First-principles data

a-InGaZnO4, O atom (bonded to 3 In and 1 Zn; 3.93 Å from the defect) at an O vacancy holding two H (charge +2; as one H on metal and a hydroxyl; the missing O was bonded to 2 Ga and 1 Zn; nearest metals Ga at 1.8 Å, Ga at 1.9 Å, Zn at 2.5 Å, Zn at 3.9 Å and Ga at 3.9 Å) by r2SCAN (remark: not checked against measurements; a learned potential made the glass; without the cell's charged background, about 0.2 eV higher per unit of positive charge; with the core hole its sign may differ) → ΔEB(O 1s, initial state) with respect to the pristine-film O average -0.17 eV, initial-state O 1s core-level binding energy shift relative to the same atom in the defect-free structure -0.04 eV